Calculated properties

Q: What does DFT (r2SCAN) give for Zn0.67Mg0.33O (wurtzite, [V_O] = 4.17% of O sites, uncompensated) (stress-free, one quasi-random Zn32Mg16O46 cell) (remark: not checked against measurements)?
A: The stiffened longitudinal acoustic velocity along c is 6.46 km/s.

Task: estimate the RPBE//rev-vdW-DF2 result for BC_ad → B_ad + Cad on molybdenum (321) (remark: not checked against measurements).
Answer: ΔrE for separately adsorbed species 0.54 eV